DFT results

According to HSE, a near-interface arsenic vacancy in the HfO2/Ga-terminated GaAs(001) stack (1.8 Å into the GaAs from interface 1, the upper cation-terminated (001) face of GaAs against HfO2, site bonded to 4 Ga) (remark: one site in one model; this method missed its lab check) has an isotropic 69Ga hyperfine splitting constant of the atom bearing the most spin density, in the 0 charge state of 2252.3 MHz.
According to r²SCAN, (10-10) cleavage of InN (space group P63mc) (WZ, layer spacing at cut 2.05 Å, both faces In–N terminated) (remark: not checked against measurements) has a relaxed cleavage energy (sum over both faces, 1×1 cell) of 2.89 J/m2, an unrelaxed work of separation (both surfaces combined) of 3.42 J/m2, a critical cleavage stress σ_c for rigid separation of 25.1 GPa, an opening δ at σ_max of 0.45 angstrom and a rigid separation energy per cut bond of 2.17 eV.
At the ωB97M-V//r²SCAN+rVV10 level, the reaction Hf* + 4 F* + 4 HCl(g) → Hf vacancy + HfCl4(g) + 4 HF(g) at a top Hf atom (originally bonded to 6 F; already out on the surface, 6.3 Å from its lattice site) on F-terminated m-HfO2(-111) (18.3 F nm⁻²) (surface: rebuilt, cell area: 1.31 nm²) (remark: r2SCAN+rVV10 missed its lab check on which materials etch; the surface has many rebuilt forms, and lower ones may exist; the surface is metastable, as it has a lower form) shows an overall reaction energy, normalized per atom removed of 3.34 eV.
According to BEEF-vdW on rev-vdW-DF2 geometries, an ordered monolayer of the carboxylic acid C11H5F17O2 (R-COOH → RCOO* + ½ H2, R = 1H,1H,2H,2H-perfluorodecyl) on bare (110) surface of RuAl (remark: this kind of calculation missed its lab check; r2SCAN+rVV10's magnetism here may be an artefact) has a surface density that minimises the energy per adsorbed molecule (2.28, 2.66 and 3.19 compared) of 2.66 molecules/nm².
At the PBE0-D3(BJ)/SMD//B3LYP-D4 level, the In(OH)2(H2O)-OGa(OH)2(H2O) cluster (model of an In-, Ga-, Zn- or Sn-based oxide such as IGZO or ITO) undergoing In-O bond cleavage by H3PO4 in aqueous solution (extra explicit waters: 3, etchant: 1 M, path: new group binds to the metal first) (remark: this method missed its lab check; the metal has fewer neighbors than in many solids, so may react far more easily than its film; the metal may hold too few waters; ωB97M-V's barriers on metals are below measured ones; forms with a further bridge, which can be much lower, were left out) shows a free energy of activation ΔG_act (25 °C, max. rise from reactants or any prior minimum) of 44.6 kJ/mol and a log10 k (Eyring, per bond, k in s⁻¹, 25 °C, 1 M etchant) of 5.0.
At the r²SCAN level, a free-standing (110) slab, 1.13 nm thick, of CoSi2 (space group Fm-3m) (6 atomic layers thick, top surface covered by an ordered hydrogen overlayer at 5 atoms nm⁻², T = 300 K, current ∥ [001]) (remark: not checked against measurements) shows a G_ball/W of 5.48 G₀/nm, a ballistic conductance per unit cross-sectional area of 0.377 ×10¹⁵ S/m², a ballistic conductance per unit area relative to bulk of 0.475, a conductivity ratio σ/σ_bulk assuming equal, constant relaxation times of 0.195 and a ballistic conductance normalised by that of the bare film for the same transport direction of 1.00.
At the r²SCAN level, vacancy-mediated vanadium diffusion in OsAl (space group Pm-3m) (initial configuration V on Os site plus V(Os), ground-state pair has V shifted to the Al site) (remark: this method missed its lab check; an upper bound) shows an E_a for diffusion at constant c_v of 2.23 eV.
According to LDA, polar orthorhombic (Pca21) Hf0.5Zr0.5O2 with Al on 6.25% of the cation sites and H on 3.12% of the anion sites (stress-free, one quasi-random Hf15Zr15Al2O62H2 cell, single domain, axis 1 the long one and 3 along the polarization as counted from fluorite) (remark: not checked against measurements) has a C44 of 85 GPa, a C55 of 79 GPa and a C66 of 118 GPa.
At the PBEsol ΔSCF on r²SCAN+rVV10 geometries level, a Cl atom (in Cl4W; bonded to W) of the adsorbed product of the step WCl5 → WCl4* + Cl* on clean Rh(111) (adsorption density 1.01 nm⁻²) (remark: its lab check passed, but had no case like this; the product may have lower forms) shows a Cl 2p3/2 core-level binding energy relative to E_F (calibrated against one experimental peak) of 198.28 eV.
According to HSE06 on r²SCAN geometries, the O atom (of those within 4 Å) whose 1s level changes most at interstitial H (charge -1) in amorphous In-Zn oxide (In:Zn = 1:1) (remark: such values missed their lab check; a learned potential made the glass; some sites may ionize in a larger cell; some sites aren't minima in HSE06; some sites include a lasting rearrangement of the glass; most sites probably have a lower form) has a mean absolute value of C_Q(O-17) over the 6 sites bonded to 3 In of 4.87 MHz and a ¹⁷O C_Q magnitude (mean of the 7 sites with 1 In and 3 Zn neighbors) of 2.91 MHz.
According to harmonic transition-state theory on rev-vdW-DF2, the reaction C2* → 2 C* on Al-terminated NiAl(100) (remark: this method missed its lab check on barriers; the saddle has no imaginary mode on a rigid slab) has a base-10 logarithm of the forward reaction rate constant in s⁻¹ at 200 °C of -8.1, a base-10 logarithm of the forward reaction rate constant in s⁻¹ at 300 °C of -4.4, a base-10 logarithm of the forward reaction rate constant in s⁻¹ at 400 °C of -1.7 and a log10 of the backward rate constant in site⁻¹ s⁻¹ at 300 °C and unit coverages of -14.0.
According to HSE06//r²SCAN+rVV10, Ge(100)-(2×1):Cl (one Cl per dimer atom) with 3.1 O per nm² adsorbed (cell area 1.28 nm²) (remark: a rebuilt layer, which a real surface needn't reach; r2SCAN+rVV10 missed its lab check on level shifts) has an E_VBM − E_vac for the upper half of the slab of -6.65 eV and a lowest unoccupied state in the upper half of the slab, referenced to the vacuum level of -4.93 eV.
At the LAK on r²SCAN geometries level, an In atom (bonded to 5 O at 2.01 to 2.19 Å) in a-InGaZnO (In:Ga:Zn = 1:4:1) (melt-quench model no. 3, without defects) (remark: such values missed their lab check, which had only other elements; a learned potential made the glass) shows a quadrupole coupling constant C_Q of ¹¹⁵In of 280 MHz.
At the PBEsol on r²SCAN geometries level, Pd_Ta in a-Ru37Ta37N26 (averaged over sites) (remark: not checked against measurements; a learned potential made the glass; only 2 sites gave a value; sites were chosen for an easy hop of the host's atom) shows a migration energy for exchange with a neighbouring Ta vacancy of 1.29 eV.
According to ωB97X-D3(BJ), the entrance complex for the Nb(CH2)(CH3)2Cl2 + HCl abstraction channel of the gas-phase Cl + Nb(CH3)3Cl2 reaction (doublet spin state) has a ΔS(298 K, 1 bar) relative to separated reactants of -125.2 J/(mol K), a Nb–Cl distance for the extra bond between the two reactants of 2.55 angstrom, a Nb-Cl MBO (additional reactant–reactant bond) of 0.60, an additional inter-reactant Cl–Cl bond distance of 2.49 angstrom, a MBO of the additional inter-reactant Cl–Cl bond of 0.47 and a Hirshfeld fragment charge (first reactant) of 0.06 e.
At the RPBE level, a Ga dangling bond (backed by three N) near the interface of SiO2 on the polar faces of Al0.25Ga0.75N (0.6 Å into the Al0.25Ga0.75N from interface 1, the metal face, (0001), of Al0.25Ga0.75N against SiO2, total charge 0, reaction: among the atoms of Ga-H + HCl, a step that breaks Ga-O, Ga-H and Cl-H and forms Al-Cl and H-H) (remark: one path at one site in one model; a more direct path may be much lower; an end point may not be fully relaxed; may include a change elsewhere in the stack; more than one step, with one saddle converged; the path dips below its end; not checked against measurements) shows an E_a,rev of 1.27 eV.